DFT results

Crystal & Case & Method & Remark & Result \\
\hline
amorphous multicomponent oxide with In, Ga and Zn cations in a mole ratio of 2:1:1 & Zn atom (bonded to 5 O; to 4 O without the defect; 2.35 Å from the defect) at interstitial H (charge +1; as a hydroxyl; nearest metals Zn at 2.3 Å, Ga at 2.4 Å, Zn at 2.9 Å, Zn at 3.0 Å and In at 3.0 Å) & LAK on r²SCAN geometries & such values missed their lab check; a learned potential made the glass; the structure isn't a minimum in HSE06 & C_Q (e²qQ/h) of ⁶⁷Zn 16.5 MHz \\
N on O's site in amorphous In-Ga oxide (In:Ga = 1:2) & at an O site originally bonded to Ga at 1.78 Å, In at 2.05 Å, In at 2.12 Å & r²SCAN & a learned potential made the glass; not checked against measurements, and a related check on crystals missed; a single hole may be bound too weakly; one site in one model & (0/−) defect level below the bottom of the conduction band 0.17 eV; (0/−) defect level above the top of the valence band 1.57 eV \\